Within r2SCAN with half a core hole, an O atom (neighbours In at 2.06 Å (which has 5 O), In at 2.10 Å (5 O), In at 2.12 Å (5 O), Zn at 2.23 Å (5 O)) in low-density a-InGaZnO4 (ρ = 5.53 g/cm³) (defect-free, melt-quenched sample 4, broadened by 1 eV, energy scale aligned to the experimental peak of ZnO) (remark: such values missed their lab check; a learned potential made the glass) is found to have an onset of the O K-edge absorption (where the cross-section reaches 0.25 Mb) of 531.69 eV, a centroid of the O K-edge absorption (over 528 to 548 eV) of 538.60 eV, a peak energy of the O K-edge absorption (1st of 4 peaks) of 534.2 eV, a peak energy of the O K-edge absorption (2nd of 4 peaks) of 536.3 eV, a peak energy of the O K-edge absorption (3rd of 4 peaks) of 539.8 eV and a peak energy of the O K-edge absorption (4th of 4 peaks) of 542.0 eV.
Within HSE06, the F(O)-H(i) complex in alpha-quartz SiO2 (P3221) (charge +1, spin 1/2, about C1 symmetry, nucleus: O with 2 Si at 1.57 to 1.62 Å, 2.25 Å from the atom with the most spin) (remark: this charge is never the stable one) is found to have a net p spin on the atom (in its PAW sphere) of 0.044 electrons.